Simulation summary

single Sn adatom on a free-standing pristine 1H-MoTe$_{2}$ monolayer, as adsorbed, periodic sheet model with 63 atoms; r²SCAN+rVV10; highest occupied eigenvalue aligned to the electrostatic vacuum potential on the atom's side -4.58 eV; lowest unoccupied eigenvalue aligned to the electrostatic vacuum potential on the atom's side -3.90 eV
Au adatom on free-standing 1H-WSe$_{2}$ monolayer with a W monovacancy, adsorbed state reached from the upper face, periodic substrate layer of 80 atoms; HSE06+rVV10 on r²SCAN+rVV10 geometries; highest occupied eigenvalue aligned to the electrostatic vacuum potential on the atom's side -5.16 eV; lowest unoccupied eigenvalue aligned to the electrostatic vacuum potential on the atom's side -4.39 eV